Simulation summary

Within transition-state theory on rev-vdW-DF2//r²SCAN+rVV10, the ligand transfer F* + AlCl(CH3)2 → CH3* + AlFCl(CH3), which hands CH3 to a top In atom (originally bonded to 3 O and 3 F; already with 2 CH3 in place of as many F; already 2.7 Å from its original site) on fluorinated In2O3(111) surface of the bixbyite phase at a F coverage of 3.4 nm⁻² (1.78 nm² cell) (remark: r2SCAN+rVV10 missed its lab check on barriers; the barrier may be largely the molecule's release from another site; the products lie above the transition state; the reagent may bind far more strongly at the surface's O) is found to have a log10 k (k in s⁻¹) at 150 °C, starting from the adsorbed state of -5.2, a log10 k (k in s⁻¹) at 250 °C, starting from the adsorbed state of -1.9 and a log10 k (k in s⁻¹) at 350 °C, starting from the adsorbed state of 0.3.
Within transition-state theory on ωB97M-V//r²SCAN+rVV10, the reaction O-VOCl2* + NH3 → O-VOCl(NH2)* + HCl (co-reactant's ligand exchange; following O-H* + VOCl3 → O-VOCl2* + HCl; the grafted V is bonded to one O of the surface) on α-cristobalite SiO2(101) with 4.9 single silanols per nm² (1.63 nm² cell) (remark: r2SCAN+rVV10 missed its lab check on barriers; the products lie above the transition state) is found to have a log10 r (r in s⁻¹ per free site), from the gas phase at 1 Torr and 100 °C of -2.2, a log10 r (r in s⁻¹ per free site), from the gas phase at 1 Torr and 200 °C of -1.5, a log10 r (r in s⁻¹ per free site), from the gas phase at 1 Torr and 300 °C of -1.0, a log10 r (r in s⁻¹ per free site), from the gas phase at 1 Torr and 400 °C of -0.6, a log10 k (s⁻¹) for barrier crossing from the adsorbed state, 100 °C of -0.8 and a log10 k (s⁻¹) for barrier crossing from the adsorbed state, 200 °C of 2.0.
Within ωB97M-V/SMD//B3LYP-D4, the aqueous BF2-OSi(OH)3 + H2O reaction with NH3 assistance (B-O cleavage, borosilicate glass cluster model) (3 further explicit waters, etchant at 1 mol/L, associative path) (remark: this method missed its lab check; no saddle was found, so a constrained structure stands in for it; in ωB97M-V/SMD it lies below a neighboring minimum, so is no barrier from that side) is found to have a first transition-state Gibbs energy referenced to infinitely separated reactants (boron–oxygen bond formation and 2 hydrogen transfers, 25 °C) of 6.9 kJ mol⁻¹.
Within HSE06, the La–La complex (La_Hf–La_Hf) in monoclinic hafnium dioxide (No. 14) (charge -1, spin 1/2, about C1 symmetry, nucleus: O with 3 Hf at 2.06 to 2.13 Å, 2.51 Å from the atom with the most spin) (remark: this charge is never the stable one; the sign means little, as η is near 1) is found to have an eQV_zz/h at the ¹⁷O nucleus of -1.18 MHz and a η_Q of 0.96.
Within RPBE ΔSCF on r²SCAN+rVV10 geometries, an O atom (bonded to Ru) of intact adsorbed RuO4 on bare (111)-oriented aluminum surface (coverage 0.91 per nm²) (remark: its lab check passed, but had no case like this; at best metastable, as a reacted form is lower; a charge-transfer final state, so the main line may lie higher) is found to have an O 1s core-level binding energy relative to E_F (calibrated against one experimental peak) of 529.79 eV.
Within LDA, tetragonal (P42/nmc) ZrO2 with La on 3.12% of the cation sites and H on 1.56% of the anion sites (stress-free, one quasi-random Zr31LaO63H cell) (remark: not checked against measurements) is found to have a mean optical dielectric constant of 5.59.
Within r²SCAN+rVV10, wurtzite-type Zn0.67Mg0.33O substituted with sodium on 8.33% of the cation sites and compensating oxygen vacancies on 4.17% of the oxygen sites (stress-free, one quasi-random Zn28Mg16Na4O46 cell) is found to have a mean Bader charge on Zn atoms of 1.26 e, a mean Bader charge on Mg atoms of 1.73 e, a mean Bader charge on Na atoms of 0.85 e and a mean Bader charge on O atoms of -1.45 e.
Fe2(CO)6(Se2) (solid) (molecular crystal, space group P-1, 2 formula units per primitive cell) was studied in rev-vdW-DF2 (remark: this method missed its lab check on differences between like compounds), where its zero-point energy change on sublimation equals -2.8 kJ mol⁻¹.
Within r²SCAN ΔSCF on r²SCAN+rVV10 geometries, an O atom (in C3H9NOZr; bonded to H and Zr, and to Zr of the surface) of the adsorbed product of the step (O)2Zr(NEtMe)2* + H2O → (O)2Zr(NEtMe)(OH)* + HNEtMe (earlier: Zr(NEtMe)4 binds at O-H and loses NEtMe as HNEtMe, then the grafted group loses NEtMe as HNEtMe to another O-H) on ZrO2(-111) (monoclinic, hydroxylated, bridging OH at 4.5 nm⁻²) (coverage 0.75 per nm²) (remark: its lab check passed, but had no case like this; the product may have lower forms) is found to have a BE(O 1s) relative to E_vac of the surface prior to adsorption (single-line experimental calibration) of 535.94 eV, an O 1s CLS relative to the substrate component of 1.28 eV, a ΔBE_initial(O 1s) vs. substrate peak of 0.14 eV and a ΔBE_final(O 1s) vs. substrate peak of 1.14 eV.
SiHI2 adsorbed on Ni-terminated δ-Ni2Si(100) (axes b < a < c) precovered with 5.7 I per nm² (1.05 nm² cell) was studied in RPBE//rev-vdW-DF2 (remark: the same calculation in rev-vdW-DF2 missed its lab check on clean surfaces), where its formation energy referenced to gas-phase HI, SiH4 and H2 equals -0.62 eV.
A surface O atom (bonded to 2 La, and to Zr of the adsorbate; 0.3 Å below the adsorbate-free surface's top heavy atom) beside the adsorbed product of the step O-H* + Zr(NMe2)4 → O-Zr(NMe2)3* + HNMe2 on hydroxylated h-La2O3(0001) with 10.0 OH nm⁻² (coverage 0.83 per nm²) was studied in HSE06 ΔSCF on r²SCAN+rVV10 geometries (remark: its lab check passed, but had no case like this; one of several forms of this termination; the surface is metastable, as it has a lower form; the product may have lower forms; a little less sure, as it converged slowly), where its BE(O 1s) relative to E_vac of the surface prior to adsorption (single-line experimental calibration) equals 532.27 eV.
Within RPBE on r²SCAN geometries, the O knock-on in IGZO (layered, Ga/Zn-ordered structure, axes b < a < c, bonded to 1 Ga and 3 In, 182-atom cell at 0 K, kicked along [-0.05 1 0.05], 39° from pointing at a bonded neighbour, on a line that passes 0.5 Å from the O atom 3.3 Å ahead, one trajectory after a recoil of 15.7 eV) (remark: not checked against measurements; may depend on the k-points and the cell's size) is found to have a total formation energy of the relaxed residual defects of 5.72 eV.